{"formula": "gamma-Ge3N4", "sg": "Fd-3m", "xc": "PBEsol", "remark": "doubtful", "energy relative to the P63/m structure [meV/atom]": 50.39}
{"formula": "willemite-II Si3N4", "xc": "PBE+D3", "remark": "doubtful: it includes the strain energy of another functional's geometry", "energy relative to the P63/m structure [meV/atom]": 88.14}